Simulation summary

EV93 predicts that LiBiO2 (P21/m, no. 11) has a relative permittivity ε_r (electronic contribution, averaged over directions) of 4.662 and a polarization-averaged long-wavelength refractive index of 2.159.